CuAl4 (space group Ccce, orthorhombic), pressure: 10 GPa by DFT (r2SCAN) -> D(E) averaged from about 0.2 eV below to about 0.2 eV above EF 0.277 states/eV per atom
FePtPdNi (space group Pmmm, orthorhombic) by LDA (VWN) -> D(E) averaged from about 0.2 eV below to about 0.2 eV above EF 0.938 states/eV per atom, mean magnitude of the group velocity on the Fermi surface 2.820 10⁵ m/s, spin polarisation near the Fermi level -57.99 %, largest atomic spin magnetic moment 3.143 μ_B